Within LAK on r2SCAN geometries, an O atom (bonded to 1 In and 3 Zn; 3.52 Å from the defect) at interstitial H (charge +1; as a hydroxyl; nearest metals Zn at 2.2 Å, Ga at 2.3 Å, In at 2.4 Å, In at 2.6 Å and Zn at 2.7 Å) in InGaZnO₄ with an amorphous structure (remark: such values missed their lab check; a learned potential made the glass) is found to have an electric quadrupole coupling constant C_Q of the O-17 nucleus of 1.70 MHz.